Simulation summary

At the PBE+D3(BJ) level, a nanosheet of Sb₂SSeTe (R3m, No. 160) (layer count 2) (remark: doubtful) shows an ionization potential of 5.83 eV.

At the HSE06@PBE level, a nanosheet of α-molybdenum ditelluride (layer count 2) shows an ionization potential of 4.92 eV. Experimentally, MoTe2 (P63/mmc) has an ionisation energy of 4.9 eV ((0001) face, photoemission).

At the HSE06@PBE level, a nanosheet of ZnSnI₅Br (remark: doubtful) shows an ionization potential of 6.66 eV.

According to GGA-PBE, the (112̄0) ordered GaAs₀.₅Sb₀.₅ surface (P3m1, No. 156) (6.3 Å slab) has an ionization potential of 5.00 eV.